PBEsol+SOC gives NaAg₅Po₂F₂ in I4/mmm, tetragonal (remark: doubtful: it includes the strain energy of another functional's geometry) an energy of mixing from Na3PoF and Ag3PoF in the Pm-3m structure of -22.62 meV/atom. HSE gives Na₂AgPoF in P4/mmm, tetragonal (remark: doubtful: it includes the strain energy of another functional's geometry) an energy of mixing from Na3PoF and Ag3PoF in the Pm-3m structure of -41.90 meV/atom.